First-principles data

- TaNbMn (Imma, No. 74), treated as non-magnetic: BEEF-vdW density of electronic states g(E) within roughly 0.4 eV on either side of the Fermi level 1.062 states/eV per atom
- gallium monosulfide (R-3m, No. 166), biaxial ε∥ = +2%, (10-10) plane: HSE06+D3 average electron effective mass 0.53 m₀
- VZr3Se5Te3 (P3m1, No. 156): r²SCAN+rVV10 formation energy from the elements -1.19 eV/atom
- Rh2Co (C2/m, No. 12), +1.5% uniaxial deformation along [010]: PBEsol (remark: doubtful) net magnetic moment μ 0.81 μB per atom
- Mg6Zn3HgS2Te8 (Cm, No. 8), biaxial ε∥ = +2%, (100) plane: PBEsol elastic strain energy 5.184 meV atom⁻¹, average in-plane stress (tensile positive) 1.367 GPa
- ReSeTe, sheet: rev-vdW-DF2 E_vac − EF 4.53 eV
- Pb2BiI (R-3m, No. 166): LDA Hill shear modulus 19.90 GPa, Hill-averaged Young's modulus 51.15 GPa, elastic stiffness coefficient c11 68.46 GPa, elastic stiffness coefficient c12 23.91 GPa, elastic stiffness coefficient c13 31.18 GPa, elastic stiffness coefficient c33 49.36 GPa
- TiMo3Al8 (Pm, No. 6): PET-MAD-S 1.6 (machine-learned potential) average volume per atom 15.7 Å³ per atom
- cubic perovskite caesium cadmium fluoride (Pm-3m, No. 221): r²SCAN+rVV10 formation energy from the elements -2.78 eV/atom
- LaCoGe (P4/nmm, No. 129), FM spin arrangement: PBEsol formation energy from the elements -0.64 eV/atom
- B3AlSb3As (Pmm2, No. 25): HSE06 calculated energy band gap 0.55 eV
- NaCrHfTe4 (Cm, No. 8), collinear AFM, moments changing sign from one (001) plane to the next: r2SCAN calculated energy band gap 0.36 eV
- Cr4Al23 (P63/mmc): SevenNet-0 (machine-learned potential) (remark: without LO-TO splitting) highest Γ-point phonon frequency 357 cm^-1
- C20H14F4O4 (P-1): DD-r²SCANH calculated energy band gap 5.04 eV
- Na2PdBr6 (R-3, No. 148): r²SCAN+D3(BJ) average volume per atom 27.1 Å³ per atom
- Ti2Au2AlIn (P-4m2, No. 115): PBEsol (remark: doubtful) ε(0) 30.7
- Cr2MoVN4 (P-6m2, No. 187), -2.25% biaxial strain in (0001), no Poisson relaxation: PBEsol density of electronic states g(E) within roughly 0.2 eV on either side of the Fermi level 0.467 states/eV per atom, elastic strain energy 24.38 meV atom⁻¹, average in-plane stress (tensile positive) -21.06 GPa
- Pb2Lu2O5 (P4/mmm, No. 123), in the unit cell of Ba2Lu2O5: HSE06 calculated lowest direct bandgap 1.415 eV, hole eff. mass (directional harmonic avg.) 0.772 m₀, elastic stiffness coefficient c11 77.92 GPa, elastic stiffness coefficient c12 174.5 GPa, elastic stiffness coefficient c13 49.41 GPa, elastic stiffness coefficient c33 116.9 GPa
- FeBi2PbO6 (R3, No. 146), R3 configuration, 100% heteroatomic pairs: r2SCAN net magnetic moment μ 0.40 μB per atom
- C40 TaSi2 (P6422): rSCAN density of electronic states g(E) within roughly 0.2 eV on either side of the Fermi level 0.330 states/eV per atom
- NpCl3 (P63/m): PBEsol density ρ 5.881 g cm⁻³, average nearest-neighbour interatomic distance 2.856 Å, lattice constant a 7.291 Å, cell parameter along the c axis 4.212 Å, average nearest-neighbor distance at the 11-coordinate Cl site 3.192 Å; vs lab value: density 5.58 g/cm³, a = 7.42, c = 4.281 Å (Y(OH)3 type)
- Ba3SrPd4Te4 (C2, No. 5), biaxial ε∥ = -0.75%, (010) plane: PBEsol elastic strain energy 1.098 meV atom⁻¹, average in-plane stress (tensile positive) -0.723 GPa
- AgZnIn2 (R-3m, No. 166), biaxial ε∥ = -2.4%, (0001) plane: PET-OMAD-S (machine-learned potential) elastic strain energy 5.757 meV atom⁻¹, average in-plane stress (tensile positive) -2.004 GPa
- LaCu5 (F-43m, No. 216): PBEsol average volume per atom 14.8 Å³ per atom
- Ba2Pt2Pd2As3 (I-4m2, No. 119): r2SCAN density ρ 9.196 g cm⁻³, average nearest-neighbour interatomic distance 2.705 Å, lattice constant a 4.427 Å, cell parameter along the c axis 20.31 Å, average distance from the As site to its first coordination shell 2.607 Å
- Sr2IrInO6 (C2/m, No. 12): PBEsol density of electronic states g(E) within roughly 0.2 eV on either side of the Fermi level 0.489 states/eV per atom, maximum atom-resolved spin moment 1.076 μ_B
- UAuAs2 (P4/nmm): optB88-vdW net magnetic moment μ 0.52 μB per atom
- BaSrCa4P2As2 (I4mm, No. 107): r2SCAN average electron effective mass 0.33 m₀
- sodium octafluorotantalate (C2/c, No. 15): PBEsol calculated energy band gap 4.97 eV
- Ge4SSe2Te (R3m, No. 160): PBEsol (remark: doubtful: it relaxed to a cell whose proportions differ from the given one's by over 8%) average electron effective mass 0.14 m₀
- WMo2Ni2 (I4mm): PET-OMat-S (machine-learned potential) average volume per atom 13.8 Å³ per atom
- MgBeMn2Te4 (R3m, No. 160): HSE12s (remark: not the ground state) average volume per atom 30.7 Å³ per atom